DFT results

h-BN-like BeO with 41.7% Zn substitution on the cation sublattice, layers constrained to be planar, σ = 0, single SQS configuration, Be<sub>28</sub>Zn<sub>20</sub>O<sub>48</sub> | r2SCAN+rVV10 | cell volume divided by the number of cation sites: 18.18 Å³ | unit-cell c/a ratio: 1.566
Si(110) surface with every top-layer atom capped by a single H, one impact of a neutral 25 eV Ar atom, θ<sub>i</sub> = 0°, b = 1.30 Å from H at +1.2 Å and 1.31 Å from Si at 0 Å relative to the top, T<sub>slab</sub> = 0 K, depth positive below the host's top atom and negative above | r2SCAN molecular dynamics (remark: one trajectory, not a mean) | projectile depth after 42.4 fs: -0.02 Å | projectile depth after 50.9 fs: 0.48 Å | projectile depth after 61.2 fs: 0.93 Å | projectile depth after 102.8 fs: 1.07 Å | projectile depth after 207.5 fs: 0.27 Å | projectile depth after 304.3 fs: -1.92 Å
OH adsorbate on the clean (110) face of rutile-structured GeO<sub>2</sub>, coverage 0.93 × 10¹⁴ cm⁻², molecular state | r2SCAN+rVV10 (remark: a self-trapped state could be lower; the gap nearly closes, so it's sensitive to the cell and method) | total Bader charge summed over the adsorbate atoms, net of nuclear charge: -0.50 e | VL shift upon adsorption: 0.12 eV | unsigned net spin moment of the adsorbate by Hirshfeld population analysis: 0.14 μB
InGaZnO4 (R3m) with I on 1.56% of the O sites (7.7×10²⁰ cm⁻³), crystal with Ga and Zn in separate layers, periodic array of neutral dopants, site beside 1 Ga and 3 Zn, at the undoped r2SCAN lattice, no spin-orbit coupling | r2SCAN meta-GGA (remark: not checked against measurements) | dopant-induced VB edge shift (host-core reference): 0.002 eV | fraction of spectral weight preserved at the valence band edge: 59 % | I character at the top of the valence band: 17 % | ΔE<sub>CBM</sub> (doped minus undoped, host cores aligned): 0.001 eV | spectral weight P<sub>Km</sub>(k) of the conduction band edge state: 97 % | atom-projected weight of I at the conduction band edge E<sub>C</sub>: 0.7 %
aqueous cleavage of the Si-C bond of Si(OH)-CH2 at a corner of the cage Si4(CH2)6, whose other corners bear H (a cluster model of SiC) by water, 3 further explicit H2O molecules, in water alone, dissociative path | ωB97M-V/C-PCM//B3LYP-D4 (remark: this method missed its lab check; no saddle was found, so a constrained structure stands in for it) | Gibbs free energy of TS2 (Si–O bond formation) relative to the separated reactants at 25 °C: 115.7 kJ/mol
NH<sub>3</sub>* + Br* → NH<sub>2</sub>* + HBr* on Mo(321) (6.3 Br/nm² precoverage), slab cell with a surface area of 1.11 nm² | harmonic transition-state theory on RPBE//rev-vdW-DF2 | log10 of the site-normalized backward rate constant in s⁻¹ at unit coverages, 300 °C: 4.7
a 6-layer stack of MoS2 in AbA BcB AbA BcB CaC BcB stacking, sites lettered from the bottom, anions in capitals | DFT-LDA (remark: not checked against measurements; the LDA lacks long-range dispersion) | E<sub>b</sub> per interface: 12.56 meV/Å²
β-Si3N4 [P63/m], Rh on Si's site, charge -2, spin 3/2, about Cs symmetry, nucleus: N with 2 Si at 1.64 to 1.65 Å and 1 Rh at 2.00 Å, 2.0 Å from the atom with the most spin | HSE06 hybrid DFT | ¹⁴N Fermi contact hyperfine constant: 7.33 MHz | ¹⁴N dipolar HFCC A<sub>dip</sub> (A∥ = A<sub>iso</sub> + 2A_dip): -1.34 MHz | ¹⁴N nuclear quadrupole coupling constant: -1.25 MHz | nuclear quadrupole coupling asymmetry η: 0.59 | spin density integrated over the atom's Voronoi cell: 0.182 electrons | integrated s spin density inside the atomic PAW sphere: 0.008 electrons